With PBEsol on r²SCAN geometries, we obtain for interstitially incorporated Si in amorphous WN (relaxation started from the biggest holes in the network, averaged over sites) (remark: the same calculation in r2SCAN missed its lab check; a learned potential made the glass; single hops understate the barrier to diffusion) a lowest single-hop migration barrier of 1.67 eV and an E_sol(TS) of the lowest-barrier hop, ref. bulk Si of 1.26 eV.

Calculations on an O atom (bonded to 4 Zn; 3.92 Å from the defect) at interstitial H (charge -1; as a hydroxyl; nearest metals Zn at 2.5 Å, In at 2.6 Å, Zn at 2.6 Å, Zn at 2.9 Å and Zn at 3.0 Å) in a-InGaZnO (In:Ga:Zn = 1:1:2) with r2SCAN (remark: such values missed their lab check; a learned potential made the glass; it may ionize in a larger cell; metals trap two of the electrons, and in HSE06 such forms are almost never as stable as charge +1; includes a lasting rearrangement of the glass) yield an oxygen-17 quadrupolar coupling C_Q of 2.31 MHz and an EFG asymmetry parameter η of 0.81.

With PBEsol, we obtain for Ge at an interstitial site (Ge_i) in monoclinic ZrO2 in No. 14 (most stable configuration on the diffusion path) (remark: a rival form or path lies close; not checked against measurements) a trace of the relaxation volume tensor for q = +4, EF at the VBM of 8.6 Å^3 and a relaxation volume for q = +4, EF at the CBM of 12.4 Å^3.

With r2SCAN, we obtain for Bi diffusion along the Σ5 (310)[001] symmetric tilt grain boundary in fcc Cu (remark: this method missed its lab check; may depend on the cell's width) an energy barrier for Bi interstitial or interstitialcy migration along [001] of 1.24 eV and an energy barrier for Bi interstitial or interstitialcy migration along [1-30] of 1.42 eV.

With transition-state theory on optB88-vdW//r²SCAN+rVV10, we obtain for the reaction [C2H3O2]* + Mo(NMe2)4 → NMe2* + [C2H3O2]Mo(NMe2)3 (Mo(NMe2)4 = tetrakis(dimethylamido)molybdenum) at a full inhibitor layer of acetic acid (bound by AcOH + OH* → C2H3O2* + H2O; 3.4 per nm²), less one molecule per cell, on amorphous SiO2 with 4.1 OH per nm² (1.45 nm² cell, gas at 10 Pa) (remark: not checked against measurements; from a constrained structure, not a true saddle; one patch of a glass that a learned potential made; the slab has a lower form; with estimated vibrations) a common logarithm of the net per-site reaction rate in s⁻¹ at 150 °C, competition from other reactions ignored of -3.6, a common logarithm of the net per-site reaction rate in s⁻¹ at 250 °C, competition from other reactions ignored of -3.9 and a common logarithm of the net per-site reaction rate in s⁻¹ at 350 °C, competition from other reactions ignored of -4.0.

Calculations on the reaction [C5H7O2]* + Ru(PhEt)(Et-chd) → [C5H7O2]Ru(PhEt)* + Et-chd (Ru(PhEt)(Et-chd) = (1-ethyl-1,4-cyclohexadiene)(ethylbenzene)ruthenium) at a full inhibitor layer of acetylacetone (enol) (bound by Hacac → C5H7O2* + ½ H2; 2.5 per nm²) on bare Ru(0001) surface (surface cell area 1.57 nm², p = 10 Pa) with transition-state theory on rev-vdW-DF2//r²SCAN+rVV10 (remark: not checked against measurements; from a constrained structure, not a true saddle; the constraint may raise the top; the true top may be higher; with estimated vibrations) yield an activation energy of the reaction from the adsorbed state, from the local Arrhenius slope at 250 °C of 2.67 eV, a log10(k/s⁻¹) from the adsorbed state at 250 °C of -10.7 and a log10 of the reaction probability per surface collision at 250 °C of -22.2.

Calculations on an O atom (bonded to 3 In; 3.37 Å from the defect) at an O vacancy (charge 0; the missing O was bonded to 4 In; nearest metals In at 2.0 Å, In at 2.0 Å, In at 2.5 Å, In at 3.0 Å and Zn at 3.4 Å) in a-InGaZnO (In:Ga:Zn = 10:1:1) with HSE06 on r²SCAN geometries (remark: such values missed their lab check; a learned potential made the glass; it may ionize in a larger cell) yield an oxygen-17 quadrupolar coupling C_Q of 5.00 MHz.

With r2SCAN, we obtain for Cu diffusion along the symmetrical [1-10] tilt boundary (Σ = 3, (112) boundary plane) in face-centred cubic Al (remark: this method missed its lab check; may depend on the cell's width) an Em of the Cu–vacancy complex on Al sites, ∥ [1-10] of 0.86 eV.

With rev-vdW-DF2//r²SCAN+rVV10, we obtain for the reaction Zr(NMe2)4 → Zr(NMe2)3* + NMe2* (Zr(NMe2)4 = tetrakis(dimethylamido)zirconium) at a full inhibitor layer of acetic acid (bound by AcOH → C2H3O2* + ½ H2; 7.4 per nm²), less one molecule per cell, on bare W(110) (1.48 nm² cell) (remark: not checked against measurements; the inhibitors move aside, over an unknown barrier) a final-state energy with products adsorbed, relative to reactants at infinite separation of 1.40 eV.

Calculations on antiparallel bilayer ZrSe2 halfway between the AbC AcB and AbC BaC stackings (stacking read from the bottom up, capitals denote anions, electrostatically doped in a symmetric double-gate geometry, carrier temperature 300 K, ions clamped) with r²SCAN+rVV10 (remark: not checked against measurements) yield an electronic free energy relative to AbC AcB stacking with 3×10¹³ holes per cm² of 12.77 meV per unit cell, an electronic free energy relative to AbC AcB stacking with 1×10¹³ holes per cm² of 13.03 meV per unit cell, an electronic free energy relative to AbC AcB stacking with 0.3×10¹³ holes per cm² of 13.06 meV per unit cell, an electronic free energy relative to AbC AcB stacking with no carriers of 13.08 meV per unit cell, an electronic free energy relative to AbC AcB stacking with 0.3×10¹³ electrons per cm² of 13.08 meV per unit cell and an electronic free energy relative to AbC AcB stacking with 1×10¹³ electrons per cm² of 13.01 meV per unit cell.

Calculations on substitutional Cl on the O site in amorphous In-Zn-O (In:Zn = 1:5) (for EF at the conduction band minimum and ½Cl2 and ½O2 reservoirs, at the oxygen site formerly bound to zinc at 1.98 and 2.01 Å and indium at 2.16 and 2.23 Å) with HSE06 (relaxed in HSE06) (remark: a learned potential made the glass; not checked against measurements; one site in one model) yield a charged-state formation energy (q = +1) of 1.30 eV.

Calculations on a vacuum-separated Hf0.5Zr0.5O2 (100) slab containing 6 cation planes and constructed from the antipolar orthorhombic structure (space group Pbca) (uncapped, strained +3% along both in-plane axes, Hf and Zr each occupying every other cation plane, face indexed on a 10.0 × 5.2 × 5.1 Å lattice) with LDA on r²SCAN+rVV10 geometries (remark: not checked against measurements) yield a γ_surf (mean of both faces, relative to the equally strained crystal) of 1.84 J m⁻², a total energy referenced to the zero-strain bulk monoclinic phase (space group P21/c) of 682.0 meV per cation, a ΔE_bulk of the parent crystal at the same strain vs. the strain-free m-phase (P21/c) of 144.0 meV per cation and an abs(E_vac(top face) − E_vac(bottom face)) of 0.00 eV.

Calculations on a Ga atom (bonded to 4 O; 3.52 Å from the defect) at interstitial H (charge -1; as H on metal; nearest metals In at 1.9 Å, Zn at 1.9 Å, In at 2.3 Å, Ga at 3.1 Å and In at 3.3 Å) in low-density amorphous InGaZnO4 (4.75 g/cm³) with r2SCAN (remark: such values missed their lab check; a learned potential made the glass; usually not the lowest form at this charge; includes a lasting rearrangement of the glass) yield a ⁷¹Ga quadrupolar coupling constant C_Q of 8.3 MHz and an EFG asymmetry parameter η of 0.67.

Calculations on the reaction MoH(Cp)* → MoH* + (Cp)* on Mo(321) with rev-vdW-DF2 (remark: this method missed its lab check; only an estimate, as no saddle converged) yield an activation barrier relative to the adsorbed reactant of 1.36 eV.

Calculations on Ti-substituted Pca2₁ HfO2, 6.25% of cation sites ((111) growth plane, +3% biaxial strain, disorder represented by a single quasi-random Hf30Ti2O64 supercell) with r²SCAN+rVV10 yield a crystal volume per cation-sublattice site of 34.05 Å^3, an average polar distortion amplitude per anion, measured from the fluorite positions of 0.216 Å and a σ∥ (mean in-plane stress, tensile positive) of 7.4 GPa.

Calculations on the reaction Hf-O + NH3 → Hf-NH2 + H-O of one molecule with one Hf-O bond in amorphous HfO2 (at one 2.04 Å bond picked as typical, with the attacked Hf bonded to 6 O, and the leaving O to 3 Hf at angles of 103° and 140° to the bond) with r²SCAN on r²SCAN+rVV10 geometries (remark: the same calculation in r2SCAN+rVV10 missed its lab check on reaction energies; a learned potential made the glass; other bonds change too; the search is unsure in glasses with a metal; the attacked bond doesn't fully break; counted from a lower form of the glass) yield a reaction energy ΔE referenced to the isolated molecule and the bare glass, negative if favorable of 1.91 eV.

With transition-state theory on r²SCAN+rVV10, we obtain for the reaction N-H* + MoCl5 → N-MoCl4* + HCl at a full inhibitor layer of CF3COOH (bound by CF3COOH + NH2* → C2O2F3* + NH3; 3.4 per nm²) on amorphous Si3N4 with 4.3 NH2 and 4.3 NH per nm² (1.16 nm² cell, gas at 10 Pa) (remark: not checked against measurements; its edge-sharing tetrahedra may be unusually reactive; one patch of a glass that a learned potential made; the slab has a lower form; with estimated vibrations) a common logarithm of the net per-site reaction rate in s⁻¹ at 250 °C, competition from other reactions ignored of -15.7, a common logarithm of the net per-site reaction rate in s⁻¹ at 400 °C, competition from other reactions ignored of -12.7 and a common logarithm of the net per-site reaction rate in s⁻¹ at 550 °C, competition from other reactions ignored of -10.7.

With DD-PBE0 on HSE06 geometries, we obtain for Si-site Co (CoSi) in 4H-SiC (4H polytype, charge -1, spin 2, on the hexagonal site of Si, about Cs symmetry, nucleus: Co with 4 C at 1.98 to 2.00 Å, part of the defect and with the most spin) (remark: the ground state is unsure) an integrated spin magnetization in the atom's Voronoi volume of 2.712 electrons.

With PBEsol ΔSCF on HSE06 geometries, we obtain for an O atom (bonded to 1 H at 1.03 Å, 1 C at 1.57 Å and 1 Si at 1.79 Å; bonded to the added H; 0.7 Å into the amorphous SiO2 from the interface at the C face (000-1) of 4H-SiC) at interstitial H (charge +1; 0.8 Å into the amorphous SiO2 from the interface at the C face (000-1) of 4H-SiC) in a stack of nitrided 4H-SiC/SiO2 stack with (0001) and (000-1) interfaces (remark: atoms' shifts narrowly missed their lab check; one small model of the interface) a ΔBE (O 1s, same atom, with defect minus without) of 2.60 eV, an O 1s ΔBE, initial-state part (with defect minus without, same atom) of 2.74 eV and a final-state component of the O 1s CLS vs. the same atom in the defect-free cell of -0.14 eV.

With HSE06 (partly with r²SCAN force constants) + T-matrix and Boltzmann transport, we obtain for Ga-site Nb (NbGa) in beta-Ga2O3 (Ga_oct site, charge state +2, n_def = 1 × 10²⁰ cm⁻³, scattering by free carriers not included) (remark: the same calculation in r2SCAN missed its lab check on dopants that give free carriers; the defect's scattering is probably a little low) an average rate of phonon scattering by defects at 1.5 THz of 5.7 ns⁻¹, an average rate of phonon scattering by defects at 2 THz of 33 ns⁻¹, an average rate of phonon scattering by defects at 3 THz of 140 ns⁻¹, an average rate of phonon scattering by defects at 4 THz of 98 ns⁻¹ and an average rate of phonon scattering by defects at 6 THz of 78 ns⁻¹.

With r2SCAN, we obtain for the Σ11 CSL symmetric tilt boundary in fcc Ir (GB plane (332), rotation axis [1-10]) (remark: this method missed its lab check) a grain boundary energy per unit area of 1.451 J m⁻² and a V_exc per unit area of 0.28 Å.

Calculations on the gas-phase dissociative ionization e⁻ + CH2NHMe → MeN=CH2⁺ + H + 2 e⁻ (parent molecule: methylaminomethyl radical) with ωB97M-V//ωB97X-D3(BJ) (remark: not checked against measurements) yield a thermodynamic threshold (T = 0 K) of 10.49 eV.

With rev-vdW-DF2, we obtain for MoF6(ads) on the mixed Mo–Si termination of tetragonal MoSi2(110) (remark: this method missed its lab check) a surface binding energy of the adsorbate, Eb (negative if bound) of -1.93 eV and an E_f [reference phases: Mo(s), HF(g), H2(g)] of -3.37 eV.

With PBE0-D3(BJ), we obtain for the gas-phase reaction Ti(NMe2)(OMe)3 → Ti(OMe)3 + NMe2 a d(Ti-N) to the leaving ligand in the reactant of 1.885 Å, a total WMBO to the leaving ligand of 1.00, a relaxed force constant of the bond that breaks of 331 N/m, a QTAIM charge of the leaving ligand in the reactant of -0.48 e and a ΔE_elec for dissociation into unrelaxed fragments of 343 kJ/mol.

With PBEsol on HSE06 geometries, we obtain for the H–vacancy complex (H_i–Va_Si) in zinc blende Si0.5Ge0.5 in No. 216 (an ordered alloy, charge 0, spin 1/2, about Cs symmetry, nucleus: Ge with 3 Si at 2.40 to 2.50 Å and 1 H at 2.75 Å, 3.71 Å from the atom with the most spin, mean of 2 alike) (remark: rough, as it's sensitive to the k-mesh; the isotropic part lacks core polarization) an a_iso(⁷³Ge) of -21.9 MHz and an anisotropic ⁷³Ge hyperfine coupling constant b (A∥ = a + 2b) of -1.44 MHz.

With HSE06, we obtain for oxygen vacancy in TiN(001)/m-HfO2(010)/TiN(001) stack (+3.7 O/nm²) (site in the monoclinic-phase HfO2 film with 3 Hf bonds, 6.7 Å from the electrode's outermost plane at interface 1, 9.4×10¹³ cm⁻²) (remark: one site in one model) a charge state of the defect when the electrode sets the Fermi level of 2 e, a Bader electrons gained by the electrode from the defect of 1.12 and a shortest Hf-Hf distance across the vacancy of 3.78 Å.

With RPBE-D3//r²SCAN+rVV10, we obtain for SiMe3Cl adsorbed on bare monoclinic WO3(001) (molecular adsorption, coverage 0.92 nm⁻²) (remark: not checked against measurements) an adsorption energy, negative when adsorption is favourable of -0.66 eV.

Calculations on the etch step (*Si)SiF3 + F2(g) → *SiF + SiF4(g) (F2 breaking the last Si-Si back bond; once the site has reacted with 2 F2) on Si(111) with one F bonded to every outermost Si atom (lateral cell area of 1.15 nm²) with RPBE//r²SCAN+rVV10 (remark: r2SCAN+rVV10 missed its lab check on barriers; a higher saddle may lie on the way; a lower path may exist; an adsorbed atom starts beneath the surface; other bonds change too; the etchant has already bound at the start; the saddle covers only part of the step; the saddle may be that of another motion) yield a reverse reaction barrier with the products still adsorbed of 7.24 eV.

Calculations on the reaction Hf(HCOO)4* → Hf vacancy + Hf(HCOO)4(g) at a top Hf atom (originally bonded to 6 F) on amorphous HfF4 (1.39 nm² cell) with r²SCAN+rVV10 (remark: not checked against measurements; one site of one small amorphous model) yield a desorption energy (E_des) of the etch product of 4.14 eV.

With r²SCAN with spin–orbit coupling + Boltzmann transport with a constant mean free path, we obtain for YNi2B2C in No. 139 (relaxed using the r2SCAN functional) (remark: the same calculation in r2SCAN missed its lab check) a weak-field ordinary Hall coefficient at 295 K with the magnetic field along the a axis of -2.73 ×10⁻¹⁰ m³/C, an ordinary weak-field Hall coefficient at 295 K with the field along the c axis (negative for electron-like carriers) of -2.12 ×10⁻¹⁰ m³/C and a 295 K ordinary Hall coeff. (low field, avg. over directions, − for electrons, + for holes) of -2.52 ×10⁻¹⁰ m³/C.

Calculations on the gas-phase dissociation InH(NEtMe) → In(NEtMe) + H with B2GP-PLYP-D3(BJ)//ωB97X-D3(BJ) (remark: not checked against measurements) yield a dissociation energy at 0 K of 0.91 eV.

With PBE0-D3(BJ), we obtain for gaseous VCl3(OEt) a shortest V-Cl distance, centre to ligand of 2.141 Å, a longest V-Cl bond length, centre to ligand of 2.155 Å, an interatomic distance between the central vanadium atom and the oxygen atom of the ligand of 1.707 Å, an IAO net atomic charge on the central vanadium atom of 1.27 e and a Bader charge of the central V atom of 1.96 e.